- In3AlGa2S3Se3, nanosheet: DFT (LDA) (remark: doubtful) EA 3.94 eV